Calculated properties

Compound & Space group & Theory & Remark & Structural energy difference relative to the P$\bar{3}$m1 form [meV atom⁻¹] \\
\hline
Ag$_{2}$SrSe$_{2}$ & I4/mmm, No. 139 & LDA & doubtful: it includes the strain energy of another functional's geometry & 44.65 \\
Hf$_{2}$N (dihafnium nitride) & I4$_{1}$/amd, No. 141 & LDA & doubtful: it includes the strain energy of another functional's geometry & -6.80 \\